Simulation summary

Within r2SCAN, orthorhombic ZrTiRu in Imma is found to have a resistivity–mean free path product along the worst axis of 16.5 ×10⁻¹⁶ Ω m².

hexagonal La$_2$Tc$_2$Br in P6$_3$/mmc was studied in r²SCAN+rVV10, where its resistivity–mean free path product along the worst axis equals 319 ×10⁻¹⁶ Ω m².

Within r2SCAN, CoIr in C2/m is found to have a resistivity–mean free path product along the worst axis of 15.4 ×10⁻¹⁶ Ω m².

orthorhombic MgGaAl$_4$ in Cmmm was studied in r2SCAN, where its resistivity–mean free path product along the worst axis equals 8.15 ×10⁻¹⁶ Ω m².

Within r2SCAN, tetragonal Fe$_2$Pt in I4$_1$/amd is found to have a resistivity–mean free path product along the worst axis of 19.0 ×10⁻¹⁶ Ω m² and a transport spin polarization P$_t$ of 52 %.

Within r2SCAN, orthorhombic Mg$_5$HfRh$_6$ in Cmmm is found to have a resistivity–mean free path product along the worst axis of 13.3 ×10⁻¹⁶ Ω m².

Within r2SCAN, tetragonal TiGa$_2$ in I4$_1$/amd is found to have a resistivity–mean free path product along the worst axis of 31.4 ×10⁻¹⁶ Ω m².

hexagonal Sc$_3$Ru$_3$GeP$_2$ in P-62m was studied in r2SCAN, where its resistivity–mean free path product along the worst axis equals 116 ×10⁻¹⁶ Ω m².

Within r2SCAN, Ag2InAl2 in P4/mbm is found to have a resistivity–mean free path product along the worst axis of 13.3 ×10⁻¹⁶ Ω m².

Within r2SCAN, hexagonal Zr$_5$SiSb$_3$ in P6$_3$/mcm is found to have a resistivity–mean free path product along the worst axis of 36.4 ×10⁻¹⁶ Ω m².

tetragonal ScV$_2$Al$_4$ in I4/mmm was studied in r2SCAN, where its resistivity–mean free path product along the worst axis equals 49.8 ×10⁻¹⁶ Ω m².

tetragonal ScHf$_5$Ru$_4$ in P4/mmm was studied in r2SCAN, where its resistivity–mean free path product along the worst axis equals 74.3 ×10⁻¹⁶ Ω m².

monoclinic Y$_3$Pd$_4$Zn$_7$ in C2/m was studied in r2SCAN, where its resistivity–mean free path product along the worst axis equals 22.2 ×10⁻¹⁶ Ω m².

Co2PdPt in Cmmm was studied in r2SCAN, where its resistivity–mean free path product along the worst axis equals 9.70 ×10⁻¹⁶ Ω m² and its transport spin polarization P$_t$ equals 32 %.

Within r2SCAN, monoclinic TiPd$_8$Cu$_2$ in C2/m is found to have a resistivity–mean free path product along the worst axis of 21.9 ×10⁻¹⁶ Ω m².

tetragonal Mg$_5$Pd$_4$In in P4/mmm was studied in r2SCAN, where its resistivity–mean free path product along the worst axis equals 13.4 ×10⁻¹⁶ Ω m².

Within r2SCAN, orthorhombic La$_4$RhSn$_8$ in Pmm2 is found to have a resistivity–mean free path product along the worst axis of 82.9 ×10⁻¹⁶ Ω m².

Within r²SCAN+rVV10, monoclinic Ba$_4$PdP in C2/m is found to have a resistivity–mean free path product along the worst axis of 72.9 ×10⁻¹⁶ Ω m² and a transport spin polarization P$_t$ of 9 %.

tetragonal SrPd$_4$Si$_4$ in I4/m was studied in r2SCAN, where its resistivity–mean free path product along the worst axis equals 59.6 ×10⁻¹⁶ Ω m².

Within r2SCAN, La2Pd4Al3Si in P-4m2 is found to have a resistivity–mean free path product along the worst axis of 30.5 ×10⁻¹⁶ Ω m².

Within r2SCAN, tetragonal Pd$_4$CuInP in P4/mmm is found to have a resistivity–mean free path product along the worst axis of 15.8 ×10⁻¹⁶ Ω m².

tetragonal cerium dicarbide was studied in r2SCAN, where its resistivity–mean free path product along the worst axis equals 26.7 ×10⁻¹⁶ Ω m².

monoclinic Y$_6$CuTe$_5$ in C2/m was studied in r²SCAN+rVV10, where its resistivity–mean free path product along the worst axis equals 47.2 ×10⁻¹⁶ Ω m².

rhombohedral Y$_8$GeP$_3$Se$_4$ in R-3m was studied in r2SCAN, where its resistivity–mean free path product along the worst axis equals 25.0 ×10⁻¹⁶ Ω m².

Within r2SCAN, Sc2Zr2Rh3 in R-3m is found to have a resistivity–mean free path product along the worst axis of 26.1 ×10⁻¹⁶ Ω m².

rhombohedral SrIr$_2$PdGa$_4$ in R-3m was studied in r2SCAN, where its resistivity–mean free path product along the worst axis equals 49.4 ×10⁻¹⁶ Ω m².

Within r2SCAN, rhombohedral La$_6$RhIr$_2$Pd in R3 is found to have a resistivity–mean free path product along the worst axis of 30.0 ×10⁻¹⁶ Ω m².

tetragonal BaNiPtGe$_2$ in I-4m2 was studied in r2SCAN, where its resistivity–mean free path product along the worst axis equals 31.4 ×10⁻¹⁶ Ω m².

monoclinic La$_3$Ni$_2$Sn$_4$ in C2/m was studied in r2SCAN, where its resistivity–mean free path product along the worst axis equals 56.1 ×10⁻¹⁶ Ω m².

Within r2SCAN, orthorhombic HoCrB$_4$ in Pbam is found to have a resistivity–mean free path product along the worst axis of 297 ×10⁻¹⁶ Ω m².

Within r2SCAN, trigonal ZrPd$_2$P$_2$ in P-3m1 is found to have a resistivity–mean free path product along the worst axis of 9.72 ×10⁻¹⁶ Ω m².

Within r2SCAN, tetragonal Ca$_5$Pd$_2$Bi in I4/mcm is found to have a resistivity–mean free path product along the worst axis of 49.8 ×10⁻¹⁶ Ω m².